Calculated properties

Ca$_{4}$Zn$_{2}$As$_{2}$BiSb (space group Cm, no. 8) | r2SCAN | directional harmonic mean hole mass ⟨1/m$_{h}$*⟩⁻¹: 0.337 m0
ZrSnO$_{3}$ (space group Amm2, no. 38), (010) in-plane biaxial strain of +1%, no out-of-plane cell relaxation | PBEsol | directional harmonic mean hole mass ⟨1/m$_{h}$*⟩⁻¹: 0.563 m0 | strain energy per atom: 1.906 meV atom⁻¹ | direction-averaged in-plane stress σ$_{ip}$ (positive for tension): 2.501 GPa
Ba$_{2}$CPNIBr (space group Pm, no. 6) | vdW-DF-C09 (remark: doubtful) | directional harmonic mean hole mass ⟨1/m$_{h}$*⟩⁻¹: 1.757 m0
Ga$_{2}$BaSe$_{4}$ (space group Cccm, no. 66) | PBEsol | directional harmonic mean hole mass ⟨1/m$_{h}$*⟩⁻¹: 0.604 m0
antimony trioxide (space group P-42$_{1}$c, no. 114) | r2SCAN | directional harmonic mean hole mass ⟨1/m$_{h}$*⟩⁻¹: 2.005 m0
Al$_{4}$BaSe$_{7}$ (space group C2/c, no. 15) | PBEsol (remark: doubtful) | directional harmonic mean hole mass ⟨1/m$_{h}$*⟩⁻¹: 0.844 m0
monoclinic bismuth oxide, uniaxial strain ∥ [100]: +2%, transverse dimensions constant | r2SCAN | directional harmonic mean hole mass ⟨1/m$_{h}$*⟩⁻¹: 1.203 m0 | strain energy per atom: 1.832 meV atom⁻¹ | uniaxial stress (tension positive): 2.122 GPa
carbon disulfide (space group Cmce, no. 64), 2 GPa | MS1 (remark: doubtful) | directional harmonic mean hole mass ⟨1/m$_{h}$*⟩⁻¹: 1.020 m0
HZn$_{2}$PS$_{5}$ (space group P-1, no. 2) | PBEsol+D3 | directional harmonic mean hole mass ⟨1/m$_{h}$*⟩⁻¹: 1.234 m0
Cs2CaZn2Te4 (space group C2/m) | r2SCAN (remark: doubtful) | directional harmonic mean hole mass ⟨1/m$_{h}$*⟩⁻¹: 0.545 m0
MoZn$_{2}$O$_{4}$ (space group C2/c, no. 15), uniaxial strain ∥ [010]: +2.4%, transverse dimensions constant | r2SCAN | directional harmonic mean hole mass ⟨1/m$_{h}$*⟩⁻¹: 0.389 m0 | strain energy per atom: 1.951 meV atom⁻¹ | uniaxial stress (tension positive): 2.280 GPa
TiCdBaSe$_{4}$ (space group P2$_{1}$/m, no. 11), +2% (100) biaxial strain | PBEsol | directional harmonic mean hole mass ⟨1/m$_{h}$*⟩⁻¹: 0.940 m0 | strain energy per atom: 2.477 meV atom⁻¹ | direction-averaged in-plane stress σ$_{ip}$ (positive for tension): 0.721 GPa
RbCrS2O8 (space group P-3), +2.4% shear strain between [0001] and [1-100] | r2SCAN (remark: doubtful) | directional harmonic mean hole mass ⟨1/m$_{h}$*⟩⁻¹: 6.934 m0
HgMg$_{5}$S$_{4}$Se$_{2}$ (space group P3m1, no. 156), -1.5% (11-20) biaxial strain | MGGAC | directional harmonic mean hole mass ⟨1/m$_{h}$*⟩⁻¹: 0.622 m0 | median optical transition energy: 7.662 eV
TiPb$_{2}$O$_{4}$ (space group I4/mmm, no. 139), at the lattice parameters of Ca$_{2}$TiO$_{4}$ | GLLB-SC | directional harmonic mean hole mass ⟨1/m$_{h}$*⟩⁻¹: 0.455 m0
KNaTa2O6 (space group Amm2) | r2SCAN (remark: doubtful) | directional harmonic mean hole mass ⟨1/m$_{h}$*⟩⁻¹: 1.580 m0
ordered CuIn$_{0.5}$Ga$_{0.5}$O$_{2}$ (space group R-3m, no. 166) | r2SCAN+D3(BJ)-ATM (remark: doubtful) | directional harmonic mean hole mass ⟨1/m$_{h}$*⟩⁻¹: 2.966 m0
Ag$_{5}$Se$_{2}$Cl (space group C2/m, no. 12), +0.8% (001) biaxial strain | PBEsol (remark: doubtful: it relaxed to a cell whose proportions differ from the given one's by over 8%) | directional harmonic mean hole mass ⟨1/m$_{h}$*⟩⁻¹: 0.573 m0 | strain energy per atom: 0.676 meV atom⁻¹ | direction-averaged in-plane stress σ$_{ip}$ (positive for tension): 0.693 GPa
ordered W$_{0.25}$Mo$_{0.75}$S$_{1.5}$Se$_{0.5}$ (space group Imm2, no. 44), 1 GPa | optB88-vdW | directional harmonic mean hole mass ⟨1/m$_{h}$*⟩⁻¹: 0.748 m0
Ba4Zr3TiO12 (space group P4/mmm), at 6 GPa | PBEsol (remark: doubtful) | directional harmonic mean hole mass ⟨1/m$_{h}$*⟩⁻¹: 1.347 m0
C$_{8}$H$_{18}$N$_{2}$Te$_{4}$ (space group C2/m, no. 12), 1 GPa | rVV10 | directional harmonic mean hole mass ⟨1/m$_{h}$*⟩⁻¹: 5.624 m0
C$_{6}$F$_{4}$I$_{2}$ (space group P2$_{1}$/c, no. 14), +1% (001) biaxial strain | r2SCAN+D3(BJ) | directional harmonic mean hole mass ⟨1/m$_{h}$*⟩⁻¹: 1.847 m0
C$_{3}$H$_{6}$N$_{10}$O$_{3}$ (space group P1, no. 1), 6 GPa | r2SCAN+rVV10 | directional harmonic mean hole mass ⟨1/m$_{h}$*⟩⁻¹: 1.751 m0
CuAuRb$_{2}$Te$_{2}$ (space group C2/m, no. 12) | LDA | directional harmonic mean hole mass ⟨1/m$_{h}$*⟩⁻¹: 0.550 m0